DFT results

Task: estimate the LAK on r2SCAN geometries result for an In atom (bonded to 6 O; 2.73 Å from the defect) at an O vacancy holding one H (charge -1; as H on metal; the missing O was bonded to 2 In and 1 Zn; nearest metals In at 1.6 Å, In at 1.8 Å, Zn at 2.3 Å, In at 3.2 Å and In at 3.3 Å) in amorphous indium-zinc oxide (1:1 In:Zn) (remark: such values missed their lab check, which had only other elements; a learned potential made the glass; the structure isn't a minimum in HSE06; it may ionize in a larger cell; metals trap two of the electrons, and in HSE06 such forms are almost never as stable as charge +1).
Answer: quadrupole coupling C_Q of ¹¹⁵In 100 MHz

Task: estimate the r2SCAN with semicore states result for an In atom (bonded to 6 O at 2.10 to 2.61 Å) in amorphous oxide with a metal composition of In:Ga:Zn = 2:1:3 (defect-free, quenched sample 1) (remark: such values missed their lab check, which had only other elements; a learned potential made the glass; the sign means little, as η is near 1).
Answer: quadrupole coupling C_Q of ¹¹⁵In -156 MHz

Q: What does DFT (r2SCAN) give for an In atom (bonded to 5 O at 2.05 to 2.30 Å) in reduced-density amorphous InGaZnO4 (ρ = 5.24 g cm⁻³) (defect-free, quenched sample 3) (remark: such values missed their lab check, which had only other elements; a learned potential made the glass)?
A: The quadrupole coupling C_Q of ¹¹⁵In is -107 MHz and the field-gradient asymmetry η is 0.88.

Q: What does HSE06 on r2SCAN geometries give for an In atom (with a share of the trapped electrons; neighbours O at 2.14, 2.15 and 2.24 Å; nearest metal Zn at 2.52 Å; 1.83 Å from the defect) at an O vacancy holding one H (charge -1; as H on metal; the missing O was bonded to 1 In, 1 Ga and 1 Zn; nearest metals Zn at 1.8 Å, In at 1.8 Å, In at 2.8 Å, In at 2.9 Å and Ga at 3.1 Å) in amorphous In-Ga-Zn oxide (In:Ga:Zn = 4:2:3) (remark: such values missed their lab check, which had only other elements; a learned potential made the glass; metals trap two of the electrons, and in HSE06 such forms are almost never as stable as charge +1)?
A: The quadrupole coupling C_Q of ¹¹⁵In is -478 MHz and the field-gradient asymmetry η is 0.33.

Q: What does r2SCAN with semicore states give for an In atom (bonded to 5 O at 2.08 to 2.19 Å) (the lower in coupling of 2 such) in amorphous In-Ga-Zn oxide (In:Ga:Zn = 10:1:1) (defect-free, quenched sample 4) (remark: such values missed their lab check, which had only other elements; a learned potential made the glass; the sign means little, as η is near 1)?
A: The quadrupole coupling C_Q of ¹¹⁵In is 224 MHz.

Q: What does DFT (r2SCAN) give for an In atom (bonded to 5 O; 3.61 Å from the defect) at interstitial H (charge -1; as H on metal; nearest metals Zn at 1.7 Å, In at 1.9 Å, In at 2.9 Å, Zn at 3.1 Å and In at 3.5 Å) in amorphous oxide with a metal composition of In:Ga:Zn = 5:1:3 (remark: such values missed their lab check, which had only other elements; a learned potential made the glass; usually not the lowest form at this charge; includes a lasting rearrangement of the glass; the sign means little, as η is near 1)?
A: The quadrupole coupling C_Q of ¹¹⁵In is 70 MHz and the field-gradient asymmetry η is 0.98.

Q: What does DFT (r2SCAN) give for an In atom (bonded to 6 O; to 5 O without the defect; 2.70 Å from the defect) at interstitial H (charge -1; as a hydroxyl; nearest metals In at 2.7 Å, In at 2.8 Å, In at 2.9 Å, In at 3.0 Å and Zn at 3.1 Å) in amorphous In-Ga-Zn oxide (In:Ga:Zn = 3:1:1) (remark: such values missed their lab check, which had only other elements; a learned potential made the glass; metals trap two of the electrons, and in HSE06 such forms are almost never as stable as charge +1; includes a lasting rearrangement of the glass)?
A: The quadrupole coupling C_Q of ¹¹⁵In is 199 MHz and the field-gradient asymmetry η is 0.31.

Task: estimate the LAK on r2SCAN geometries result for an In atom (with a share of the trapped electrons; neighbours O at 2.13, 2.19, 2.21 and 2.34 Å; nearest metal Ga at 2.72 Å; 2.93 Å from the defect) at interstitial H (charge -1; as a hydroxyl; nearest metals Zn at 2.4 Å, In at 2.5 Å, In at 2.5 Å, In at 2.6 Å and In at 2.9 Å) in amorphous oxide with a metal composition of In:Ga:Zn = 2:3:1 (remark: such values missed their lab check, which had only other elements; a learned potential made the glass; metals trap two of the electrons, and in HSE06 such forms are almost never as stable as charge +1; includes a lasting rearrangement of the glass).
Answer: quadrupole coupling C_Q of ¹¹⁵In 237 MHz and field-gradient asymmetry η 0.60

Task: estimate the HSE06 on r2SCAN geometries result for an In atom (bonded to 5 O and 1 H; to 6 O without the defect; 2.18 Å from the defect) at interstitial H (charge -1; as H on metal; nearest metals In at 1.8 Å, In at 2.0 Å, In at 2.2 Å, In at 3.0 Å and In at 3.4 Å) in amorphous In2O3 (remark: such values missed their lab check, which had only other elements; a learned potential made the glass; usually not the lowest form at this charge; includes a lasting rearrangement of the glass).
Answer: quadrupole coupling C_Q of ¹¹⁵In 238 MHz

Task: estimate the HSE06 on r2SCAN geometries result for an In atom (bonded to 6 O; 3.42 Å from the defect) at an O vacancy holding one H (charge +1; as H on metal; the missing O was bonded to 4 In; nearest metals In at 2.0 Å, In at 2.4 Å, In at 2.5 Å, In at 2.6 Å and In at 3.2 Å) in amorphous In-Ga oxide (In:Ga = 3:1) (remark: such values missed their lab check, which had only other elements; a learned potential made the glass).
Answer: quadrupole coupling C_Q of ¹¹⁵In 209 MHz

Q: What does r2SCAN with semicore states give for an In atom (bonded to 6 O at 2.10 to 2.34 Å) in amorphous oxide with a metal composition of In:Ga:Zn = 1:3:2 (defect-free, quenched sample 3) (remark: such values missed their lab check, which had only other elements; a learned potential made the glass)?
A: The quadrupole coupling C_Q of ¹¹⁵In is 302 MHz.

Q: What does DFT (r2SCAN) give for an In atom (bonded to 6 O and 1 H; to 7 O without the defect; 2.45 Å from the defect) at interstitial H (charge -1; as H on metal; nearest metals In at 1.9 Å, In at 2.2 Å, In at 2.5 Å, In at 2.6 Å and Zn at 3.2 Å) in amorphous oxide with a metal composition of In:Ga:Zn = 4:1:1 (remark: such values missed their lab check, which had only other elements; a learned potential made the glass; usually not the lowest form at this charge; includes a lasting rearrangement of the glass)?
A: The quadrupole coupling C_Q of ¹¹⁵In is -139 MHz and the field-gradient asymmetry η is 0.76.

Q: What does LAK on r2SCAN geometries give for an In atom (bonded to 4 O and 1 H; to 5 O without the defect; 2.07 Å from the defect) at an O vacancy holding one H (charge -1; as H on metal; the missing O was bonded to 3 In and 1 Ga; nearest metals In at 1.8 Å, In at 2.4 Å, Ga at 2.6 Å, In at 3.5 Å and In at 3.6 Å) in amorphous oxide with a metal composition of In:Ga:Zn = 2:1:1 (remark: such values missed their lab check, which had only other elements; a learned potential made the glass; it may ionize in a larger cell; metals trap two of the electrons, and in HSE06 such forms are almost never as stable as charge +1; includes a lasting rearrangement of the glass; the sign means little, as η is near 1)?
A: The quadrupole coupling C_Q of ¹¹⁵In is -307 MHz.

Task: estimate the HSE06 on r2SCAN geometries result for an In atom (bonded to 5 O at 2.08 to 2.28 Å) in amorphous In-Ga-Zn oxide (In:Ga:Zn = 1:2:1) (defect-free, quenched sample 1) (remark: such values missed their lab check, which had only other elements; a learned potential made the glass).
Answer: quadrupole coupling C_Q of ¹¹⁵In 237 MHz

Q: What does HSE06 on r2SCAN geometries give for an In atom (bonded to 5 O; 3.80 Å from the defect) at interstitial H (charge +1; as a hydroxyl; nearest metals Zn at 2.3 Å, Zn at 2.5 Å, Zn at 2.5 Å, In at 2.6 Å and Ga at 2.7 Å) in amorphous oxide with a metal composition of In:Ga:Zn = 1:1:4 (remark: such values missed their lab check, which had only other elements; a learned potential made the glass)?
A: The quadrupole coupling C_Q of ¹¹⁵In is -287 MHz.

Q: What does LAK on r2SCAN geometries give for an In atom (bonded to 5 O; 2.43 Å from the defect) at an O vacancy holding one H (charge -1; as H on metal; the missing O was bonded to 3 In; nearest metals In at 1.9 Å, In at 2.0 Å, In at 2.4 Å, In at 2.7 Å and Zn at 4.0 Å) in amorphous indium-zinc oxide (5:1 In:Zn) (remark: such values missed their lab check, which had only other elements; a learned potential made the glass; the structure isn't a minimum in HSE06; it may ionize in a larger cell; metals trap two of the electrons, and in HSE06 such forms are almost never as stable as charge +1)?
A: The quadrupole coupling C_Q of ¹¹⁵In is 255 MHz.

Task: estimate the HSE06 on r2SCAN geometries result for an In atom (bonded to 5 O; 2.66 Å from the defect) at interstitial H (charge -1; as a hydroxyl; nearest metals Zn at 2.5 Å, In at 2.7 Å, In at 2.8 Å, Ga at 2.9 Å and Zn at 2.9 Å) in amorphous oxide with a metal composition of In:Ga:Zn = 2:2:1 (remark: such values missed their lab check, which had only other elements; a learned potential made the glass; it may ionize in a larger cell; metals trap two of the electrons, and in HSE06 such forms are almost never as stable as charge +1; includes a lasting rearrangement of the glass).
Answer: quadrupole coupling C_Q of ¹¹⁵In -169 MHz

Q: What does HSE06 on r2SCAN geometries give for an In atom (bonded to 5 O and 1 H; to 5 O without the defect; 2.13 Å from the defect) at an O vacancy holding two H (charge 0; as two H on metals; the missing O was bonded to 1 In and 2 Ga; nearest metals Ga at 1.9 Å, Ga at 2.0 Å, In at 2.2 Å, In at 3.2 Å and Ga at 3.2 Å) in amorphous indium-gallium oxide (1:1 In:Ga) (remark: such values missed their lab check, which had only other elements; a learned potential made the glass)?
A: The quadrupole coupling C_Q of ¹¹⁵In is -165 MHz.

Q: What does LAK on r2SCAN geometries give for an In atom (bonded to 5 O; to 6 O without the defect; 3.62 Å from the defect) at an O vacancy holding one H (charge -1; as H on metal; the missing O was bonded to 2 In and 2 Zn; nearest metals In at 2.2 Å, In at 2.2 Å, Zn at 2.5 Å, Zn at 2.9 Å and Zn at 3.0 Å) in amorphous oxide with a metal composition of In:Ga:Zn = 2:1:2 (remark: such values missed their lab check, which had only other elements; a learned potential made the glass; it may ionize in a larger cell; metals trap two of the electrons, and in HSE06 such forms are almost never as stable as charge +1; includes a lasting rearrangement of the glass; the sign means little, as η is near 1)?
A: The quadrupole coupling C_Q of ¹¹⁵In is 306 MHz.

Task: estimate the LAK on r2SCAN geometries result for an In atom (bonded to 5 O; 3.28 Å from the defect) at interstitial H (charge -1; as H on metal; nearest metals In at 1.8 Å, Ga at 2.2 Å, Zn at 2.3 Å, In at 3.1 Å and In at 3.3 Å) in amorphous oxide with a metal composition of In:Ga:Zn = 3:1:2 (remark: such values missed their lab check, which had only other elements; a learned potential made the glass; usually not the lowest form at this charge; the sign means little, as η is near 1).
Answer: quadrupole coupling C_Q of ¹¹⁵In -160 MHz

Task: estimate the HSE06 on r2SCAN geometries result for an In atom (bonded to 4 O; 2.84 Å from the defect) at interstitial H (charge +1; as a hydroxyl; nearest metals Zn at 2.5 Å, Zn at 2.6 Å, In at 2.6 Å, In at 2.6 Å and In at 2.8 Å) in amorphous oxide with a metal composition of In:Ga:Zn = 5:1:6 (remark: such values missed their lab check, which had only other elements; a learned potential made the glass; the sign means little, as η is near 1).
Answer: quadrupole coupling C_Q of ¹¹⁵In -197 MHz

Q: What does LAK on r2SCAN geometries give for an In atom (bonded to 5 O; 3.93 Å from the defect) at an O vacancy holding one H (charge +1; as H on metal; the missing O was bonded to 1 Ga and 2 Zn; nearest metals Ga at 1.8 Å, Zn at 1.9 Å, Zn at 2.3 Å, Zn at 2.6 Å and Ga at 3.3 Å) in amorphous oxide with a metal composition of In:Ga:Zn = 1:3:6 (remark: such values missed their lab check, which had only other elements; a learned potential made the glass)?
A: The quadrupole coupling C_Q of ¹¹⁵In is 160 MHz.

Task: estimate the DFT (r2SCAN) result for an In atom (bonded to 5 O; 3.90 Å from the defect) at an O vacancy holding one H (charge +1; as H on metal; the missing O was bonded to 4 In; nearest metals In at 2.1 Å, In at 2.2 Å, In at 2.6 Å, In at 3.0 Å and In at 3.5 Å) in amorphous In-Zn oxide (In:Zn = 2:1) (remark: such values missed their lab check, which had only other elements; a learned potential made the glass).
Answer: quadrupole coupling C_Q of ¹¹⁵In -113 MHz and field-gradient asymmetry η 0.08